CsKHfO3 in Pnma, temperature: 300 / Boltzmann equation in PET-MAD, on a structure that the potential relaxed and DFT didn't / mean lattice thermal conductivity κ_L at 300 K (BTE, machine learning potential): 1.68 W/m-K / maximum directional lattice thermal conductivity κ_lat at T = 300 K (BTE with MLIP force constants): 2.87 W/m-K / smallest principal value of the MLIP-based BTE lattice thermal conductivity tensor at 300 K: 1.04 W/m-K / lattice thermal conductivity anisotropy ratio κ_max/κ_min at 300 K (BTE, machine-learned potential): 2.76 / mean phonon thermal conductivity κ_ph at 300 K for isotopically pure material (Boltzmann transport, machine-learned force field): 1.69 W/m-K / average phonon linewidth as a percentage of frequency at 300 K from a BTE calculation with a machine learning potential (MLP): 3.10 %
Hf4Zr6Co9AuSn2Bi8 in P-4, temperature: 300 / Boltzmann equation in PET-MAD, on a structure that the potential relaxed and DFT didn't / mean lattice thermal conductivity κ_L at 300 K (BTE, machine learning potential): 5.91 W/m-K / maximum directional lattice thermal conductivity κ_lat at T = 300 K (BTE with MLIP force constants): 7.69 W/m-K / smallest principal value of the MLIP-based BTE lattice thermal conductivity tensor at 300 K: 5.02 W/m-K / lattice thermal conductivity anisotropy ratio κ_max/κ_min at 300 K (BTE, machine-learned potential): 1.53 / mean phonon thermal conductivity κ_ph at 300 K for isotopically pure material (Boltzmann transport, machine-learned force field): 5.95 W/m-K / average phonon linewidth as a percentage of frequency at 300 K from a BTE calculation with a machine learning potential (MLP): 0.66 %
PtSiS in R3m, temperature: 300 / Boltzmann equation in PET-MAD, on a structure that the potential relaxed and DFT didn't / mean lattice thermal conductivity κ_L at 300 K (BTE, machine learning potential): 37.23 W/m-K / maximum directional lattice thermal conductivity κ_lat at T = 300 K (BTE with MLIP force constants): 46.04 W/m-K / smallest principal value of the MLIP-based BTE lattice thermal conductivity tensor at 300 K: 19.61 W/m-K / lattice thermal conductivity anisotropy ratio κ_max/κ_min at 300 K (BTE, machine-learned potential): 2.35 / mean phonon thermal conductivity κ_ph at 300 K for isotopically pure material (Boltzmann transport, machine-learned force field): 37.96 W/m-K / average phonon linewidth as a percentage of frequency at 300 K from a BTE calculation with a machine learning potential (MLP): 0.50 %
Be2GeS4 in I-42m, temperature: 300, grain: 20 / Boltzmann equation in PET-MAD, on a structure that the potential relaxed and DFT didn't / mean lattice thermal conductivity κ_L at 300 K (BTE, machine learning potential): 26.17 W/m-K / maximum directional lattice thermal conductivity κ_lat at T = 300 K (BTE with MLIP force constants): 31.08 W/m-K / smallest principal value of the MLIP-based BTE lattice thermal conductivity tensor at 300 K: 23.71 W/m-K / lattice thermal conductivity anisotropy ratio κ_max/κ_min at 300 K (BTE, machine-learned potential): 1.31 / mean phonon thermal conductivity κ_ph at 300 K for isotopically pure material (Boltzmann transport, machine-learned force field): 28.35 W/m-K / average phonon linewidth as a percentage of frequency at 300 K from a BTE calculation with a machine learning potential (MLP): 0.60 %
VSO5 in P4/n, temperature: 300 / Boltzmann equation in PET-OMat, on a structure that the potential relaxed and DFT didn't / mean lattice thermal conductivity κ_L at 300 K (BTE, machine learning potential): 6.65 W/m-K / maximum directional lattice thermal conductivity κ_lat at T = 300 K (BTE with MLIP force constants): 8.36 W/m-K / smallest principal value of the MLIP-based BTE lattice thermal conductivity tensor at 300 K: 3.23 W/m-K / lattice thermal conductivity anisotropy ratio κ_max/κ_min at 300 K (BTE, machine-learned potential): 2.59 / mean phonon thermal conductivity κ_ph at 300 K for isotopically pure material (Boltzmann transport, machine-learned force field): 6.68 W/m-K / average phonon linewidth as a percentage of frequency at 300 K from a BTE calculation with a machine learning potential (MLP): 1.65 %
Zn3Ga2Ge3N8 in P-4, temperature: 300 / Boltzmann equation in PET-MAD, on a structure that the potential relaxed and DFT didn't / mean lattice thermal conductivity κ_L at 300 K (BTE, machine learning potential): 68.28 W/m-K / maximum directional lattice thermal conductivity κ_lat at T = 300 K (BTE with MLIP force constants): 68.84 W/m-K / smallest principal value of the MLIP-based BTE lattice thermal conductivity tensor at 300 K: 67.16 W/m-K / lattice thermal conductivity anisotropy ratio κ_max/κ_min at 300 K (BTE, machine-learned potential): 1.02 / mean phonon thermal conductivity κ_ph at 300 K for isotopically pure material (Boltzmann transport, machine-learned force field): 75.01 W/m-K / average phonon linewidth as a percentage of frequency at 300 K from a BTE calculation with a machine learning potential (MLP): 0.48 %
La3Ga5HfO14 in P321, temperature: 300 / Boltzmann equation in PET-MAD, on a structure that the potential relaxed and DFT didn't / mean lattice thermal conductivity κ_L at 300 K (BTE, machine learning potential): 1.38 W/m-K / maximum directional lattice thermal conductivity κ_lat at T = 300 K (BTE with MLIP force constants): 1.65 W/m-K / smallest principal value of the MLIP-based BTE lattice thermal conductivity tensor at 300 K: 1.24 W/m-K / lattice thermal conductivity anisotropy ratio κ_max/κ_min at 300 K (BTE, machine-learned potential): 1.33 / mean phonon thermal conductivity κ_ph at 300 K for isotopically pure material (Boltzmann transport, machine-learned force field): 1.39 W/m-K / average phonon linewidth as a percentage of frequency at 300 K from a BTE calculation with a machine learning potential (MLP): 3.92 %
LiAgIn2Te4 in I-4, temperature: 300 / Boltzmann equation in PET-MAD, on a structure that the potential relaxed and DFT didn't / mean lattice thermal conductivity κ_L at 300 K (BTE, machine learning potential): 2.74 W/m-K / maximum directional lattice thermal conductivity κ_lat at T = 300 K (BTE with MLIP force constants): 2.76 W/m-K / smallest principal value of the MLIP-based BTE lattice thermal conductivity tensor at 300 K: 2.71 W/m-K / lattice thermal conductivity anisotropy ratio κ_max/κ_min at 300 K (BTE, machine-learned potential): 1.02 / mean phonon thermal conductivity κ_ph at 300 K for isotopically pure material (Boltzmann transport, machine-learned force field): 2.76 W/m-K / average phonon linewidth as a percentage of frequency at 300 K from a BTE calculation with a machine learning potential (MLP): 2.14 %
Ba4Bi2Te in I-42d, temperature: 300 / Boltzmann equation in PET-MAD, on a structure that the potential relaxed and DFT didn't / mean lattice thermal conductivity κ_L at 300 K (BTE, machine learning potential): 1.05 W/m-K / maximum directional lattice thermal conductivity κ_lat at T = 300 K (BTE with MLIP force constants): 1.06 W/m-K / smallest principal value of the MLIP-based BTE lattice thermal conductivity tensor at 300 K: 1.05 W/m-K / lattice thermal conductivity anisotropy ratio κ_max/κ_min at 300 K (BTE, machine-learned potential): 1.01 / mean phonon thermal conductivity κ_ph at 300 K for isotopically pure material (Boltzmann transport, machine-learned force field): 1.06 W/m-K / average phonon linewidth as a percentage of frequency at 300 K from a BTE calculation with a machine learning potential (MLP): 1.42 %
Cs4Mg3Cl10 in I4/mmm, temperature: 300 / Boltzmann equation in PET-MAD, on a structure that the potential relaxed and DFT didn't / mean lattice thermal conductivity κ_L at 300 K (BTE, machine learning potential): 1.10 W/m-K / maximum directional lattice thermal conductivity κ_lat at T = 300 K (BTE with MLIP force constants): 1.32 W/m-K / smallest principal value of the MLIP-based BTE lattice thermal conductivity tensor at 300 K: 0.65 W/m-K / lattice thermal conductivity anisotropy ratio κ_max/κ_min at 300 K (BTE, machine-learned potential): 2.04 / mean phonon thermal conductivity κ_ph at 300 K for isotopically pure material (Boltzmann transport, machine-learned force field): 1.11 W/m-K / average phonon linewidth as a percentage of frequency at 300 K from a BTE calculation with a machine learning potential (MLP): 5.55 %
MoFe2Si5 in P-4n2, temperature: 300 / Boltzmann equation in PET-MAD, on a structure that the potential relaxed and DFT didn't / mean lattice thermal conductivity κ_L at 300 K (BTE, machine learning potential): 2.07 W/m-K / maximum directional lattice thermal conductivity κ_lat at T = 300 K (BTE with MLIP force constants): 2.12 W/m-K / smallest principal value of the MLIP-based BTE lattice thermal conductivity tensor at 300 K: 1.97 W/m-K / lattice thermal conductivity anisotropy ratio κ_max/κ_min at 300 K (BTE, machine-learned potential): 1.08 / mean phonon thermal conductivity κ_ph at 300 K for isotopically pure material (Boltzmann transport, machine-learned force field): 2.08 W/m-K / average phonon linewidth as a percentage of frequency at 300 K from a BTE calculation with a machine learning potential (MLP): 3.00 %
KBaCdGaTe4 in C2/c, temperature: 300 / Boltzmann equation in PET-MAD, on a structure that the potential relaxed and DFT didn't / mean lattice thermal conductivity κ_L at 300 K (BTE, machine learning potential): 0.33 W/m-K / maximum directional lattice thermal conductivity κ_lat at T = 300 K (BTE with MLIP force constants): 0.37 W/m-K / smallest principal value of the MLIP-based BTE lattice thermal conductivity tensor at 300 K: 0.29 W/m-K / lattice thermal conductivity anisotropy ratio κ_max/κ_min at 300 K (BTE, machine-learned potential): 1.31 / mean phonon thermal conductivity κ_ph at 300 K for isotopically pure material (Boltzmann transport, machine-learned force field): 0.33 W/m-K / average phonon linewidth as a percentage of frequency at 300 K from a BTE calculation with a machine learning potential (MLP): 6.68 %
CsInTeBr2O3 in P-1, temperature: 300 / Boltzmann equation in PET-MAD, on a structure that the potential relaxed and DFT didn't / mean lattice thermal conductivity κ_L at 300 K (BTE, machine learning potential): 0.46 W/m-K / maximum directional lattice thermal conductivity κ_lat at T = 300 K (BTE with MLIP force constants): 0.63 W/m-K / smallest principal value of the MLIP-based BTE lattice thermal conductivity tensor at 300 K: 0.29 W/m-K / lattice thermal conductivity anisotropy ratio κ_max/κ_min at 300 K (BTE, machine-learned potential): 2.16 / mean phonon thermal conductivity κ_ph at 300 K for isotopically pure material (Boltzmann transport, machine-learned force field): 0.46 W/m-K / average phonon linewidth as a percentage of frequency at 300 K from a BTE calculation with a machine learning potential (MLP): 6.84 %
NiAu2GeO4 in P2/m, temperature: 300 / Boltzmann equation in PET-OMat, on a structure that the potential relaxed and DFT didn't / mean lattice thermal conductivity κ_L at 300 K (BTE, machine learning potential): 16.43 W/m-K / maximum directional lattice thermal conductivity κ_lat at T = 300 K (BTE with MLIP force constants): 21.89 W/m-K / smallest principal value of the MLIP-based BTE lattice thermal conductivity tensor at 300 K: 13.03 W/m-K / lattice thermal conductivity anisotropy ratio κ_max/κ_min at 300 K (BTE, machine-learned potential): 1.68 / mean phonon thermal conductivity κ_ph at 300 K for isotopically pure material (Boltzmann transport, machine-learned force field): 16.63 W/m-K / average phonon linewidth as a percentage of frequency at 300 K from a BTE calculation with a machine learning potential (MLP): 1.30 %
CaRe2O8 (calcium perrhenate) in I-4, temperature: 300 / Boltzmann equation in PET-MAD, on a structure that the potential relaxed and DFT didn't / mean lattice thermal conductivity κ_L at 300 K (BTE, machine learning potential): 1.18 W/m-K / maximum directional lattice thermal conductivity κ_lat at T = 300 K (BTE with MLIP force constants): 1.23 W/m-K / smallest principal value of the MLIP-based BTE lattice thermal conductivity tensor at 300 K: 1.15 W/m-K / lattice thermal conductivity anisotropy ratio κ_max/κ_min at 300 K (BTE, machine-learned potential): 1.07 / mean phonon thermal conductivity κ_ph at 300 K for isotopically pure material (Boltzmann transport, machine-learned force field): 1.18 W/m-K / average phonon linewidth as a percentage of frequency at 300 K from a BTE calculation with a machine learning potential (MLP): 5.28 %
Tl3YO6 in Ia-3, temperature: 300, grain: 50 / Boltzmann equation in PET-MAD, on a structure that the potential relaxed and DFT didn't / mean lattice thermal conductivity κ_L at 300 K (BTE, machine learning potential): 3.80 W/m-K / maximum directional lattice thermal conductivity κ_lat at T = 300 K (BTE with MLIP force constants): 3.80 W/m-K / smallest principal value of the MLIP-based BTE lattice thermal conductivity tensor at 300 K: 3.80 W/m-K / lattice thermal conductivity anisotropy ratio κ_max/κ_min at 300 K (BTE, machine-learned potential): 1.00 / mean phonon thermal conductivity κ_ph at 300 K for isotopically pure material (Boltzmann transport, machine-learned force field): 3.80 W/m-K / average phonon linewidth as a percentage of frequency at 300 K from a BTE calculation with a machine learning potential (MLP): 3.40 %
RbCu3O2 in P-3m1, temperature: 300 / Boltzmann equation in PET-MAD, on a structure that the potential relaxed and DFT didn't / mean lattice thermal conductivity κ_L at 300 K (BTE, machine learning potential): 1.16 W/m-K / maximum directional lattice thermal conductivity κ_lat at T = 300 K (BTE with MLIP force constants): 1.46 W/m-K / smallest principal value of the MLIP-based BTE lattice thermal conductivity tensor at 300 K: 0.54 W/m-K / lattice thermal conductivity anisotropy ratio κ_max/κ_min at 300 K (BTE, machine-learned potential): 2.68 / mean phonon thermal conductivity κ_ph at 300 K for isotopically pure material (Boltzmann transport, machine-learned force field): 1.17 W/m-K / average phonon linewidth as a percentage of frequency at 300 K from a BTE calculation with a machine learning potential (MLP): 6.65 %
AcZnAsO in P4/nmm, temperature: 300 / Boltzmann equation in PET-MAD, on a structure that the potential relaxed and DFT didn't / mean lattice thermal conductivity κ_L at 300 K (BTE, machine learning potential): 4.66 W/m-K / maximum directional lattice thermal conductivity κ_lat at T = 300 K (BTE with MLIP force constants): 6.09 W/m-K / smallest principal value of the MLIP-based BTE lattice thermal conductivity tensor at 300 K: 1.78 W/m-K / lattice thermal conductivity anisotropy ratio κ_max/κ_min at 300 K (BTE, machine-learned potential): 3.42 / mean phonon thermal conductivity κ_ph at 300 K for isotopically pure material (Boltzmann transport, machine-learned force field): 4.68 W/m-K / average phonon linewidth as a percentage of frequency at 300 K from a BTE calculation with a machine learning potential (MLP): 2.81 %
PbCr2VO6 in Cmc21, temperature: 300 / Boltzmann equation in PET-OMat, on a structure that the potential relaxed and DFT didn't / mean lattice thermal conductivity κ_L at 300 K (BTE, machine learning potential): 4.05 W/m-K / maximum directional lattice thermal conductivity κ_lat at T = 300 K (BTE with MLIP force constants): 5.61 W/m-K / smallest principal value of the MLIP-based BTE lattice thermal conductivity tensor at 300 K: 1.18 W/m-K / lattice thermal conductivity anisotropy ratio κ_max/κ_min at 300 K (BTE, machine-learned potential): 4.76 / mean phonon thermal conductivity κ_ph at 300 K for isotopically pure material (Boltzmann transport, machine-learned force field): 4.06 W/m-K / average phonon linewidth as a percentage of frequency at 300 K from a BTE calculation with a machine learning potential (MLP): 2.76 %
NaAuO2 (sodium aurate) in C2/m, temperature: 300 / Boltzmann equation in PET-MAD, on a structure that the potential relaxed and DFT didn't / mean lattice thermal conductivity κ_L at 300 K (BTE, machine learning potential): 15.55 W/m-K / maximum directional lattice thermal conductivity κ_lat at T = 300 K (BTE with MLIP force constants): 37.76 W/m-K / smallest principal value of the MLIP-based BTE lattice thermal conductivity tensor at 300 K: 3.16 W/m-K / lattice thermal conductivity anisotropy ratio κ_max/κ_min at 300 K (BTE, machine-learned potential): 11.95 / mean phonon thermal conductivity κ_ph at 300 K for isotopically pure material (Boltzmann transport, machine-learned force field): 15.56 W/m-K / average phonon linewidth as a percentage of frequency at 300 K from a BTE calculation with a machine learning potential (MLP): 2.83 %
Cu3VS4 in P-43m, temperature: 300 / Boltzmann equation in PET-MAD, on a structure that the potential relaxed and DFT didn't / mean lattice thermal conductivity κ_L at 300 K (BTE, machine learning potential): 8.30 W/m-K / maximum directional lattice thermal conductivity κ_lat at T = 300 K (BTE with MLIP force constants): 8.30 W/m-K / smallest principal value of the MLIP-based BTE lattice thermal conductivity tensor at 300 K: 8.30 W/m-K / lattice thermal conductivity anisotropy ratio κ_max/κ_min at 300 K (BTE, machine-learned potential): 1.00 / mean phonon thermal conductivity κ_ph at 300 K for isotopically pure material (Boltzmann transport, machine-learned force field): 8.38 W/m-K / average phonon linewidth as a percentage of frequency at 300 K from a BTE calculation with a machine learning potential (MLP): 1.76 %
NaCaI3 in R3c, temperature: 300 / Boltzmann equation in PET-MAD, on a structure that the potential relaxed and DFT didn't / mean lattice thermal conductivity κ_L at 300 K (BTE, machine learning potential): 0.83 W/m-K / maximum directional lattice thermal conductivity κ_lat at T = 300 K (BTE with MLIP force constants): 1.00 W/m-K / smallest principal value of the MLIP-based BTE lattice thermal conductivity tensor at 300 K: 0.75 W/m-K / lattice thermal conductivity anisotropy ratio κ_max/κ_min at 300 K (BTE, machine-learned potential): 1.33 / mean phonon thermal conductivity κ_ph at 300 K for isotopically pure material (Boltzmann transport, machine-learned force field): 0.83 W/m-K / average phonon linewidth as a percentage of frequency at 300 K from a BTE calculation with a machine learning potential (MLP): 6.30 %
Na4WO5 in P21/c, temperature: 300 / Boltzmann equation in PET-MAD, on a structure that the potential relaxed and DFT didn't / mean lattice thermal conductivity κ_L at 300 K (BTE, machine learning potential): 2.37 W/m-K / maximum directional lattice thermal conductivity κ_lat at T = 300 K (BTE with MLIP force constants): 2.64 W/m-K / smallest principal value of the MLIP-based BTE lattice thermal conductivity tensor at 300 K: 2.03 W/m-K / lattice thermal conductivity anisotropy ratio κ_max/κ_min at 300 K (BTE, machine-learned potential): 1.30 / mean phonon thermal conductivity κ_ph at 300 K for isotopically pure material (Boltzmann transport, machine-learned force field): 2.37 W/m-K / average phonon linewidth as a percentage of frequency at 300 K from a BTE calculation with a machine learning potential (MLP): 3.53 %
Cs2NaAlBi2 in Ibam, temperature: 300 / Boltzmann equation in PET-MAD, on a structure that the potential relaxed and DFT didn't / mean lattice thermal conductivity κ_L at 300 K (BTE, machine learning potential): 0.90 W/m-K / maximum directional lattice thermal conductivity κ_lat at T = 300 K (BTE with MLIP force constants): 1.50 W/m-K / smallest principal value of the MLIP-based BTE lattice thermal conductivity tensor at 300 K: 0.42 W/m-K / lattice thermal conductivity anisotropy ratio κ_max/κ_min at 300 K (BTE, machine-learned potential): 3.57 / mean phonon thermal conductivity κ_ph at 300 K for isotopically pure material (Boltzmann transport, machine-learned force field): 0.90 W/m-K / average phonon linewidth as a percentage of frequency at 300 K from a BTE calculation with a machine learning potential (MLP): 1.85 %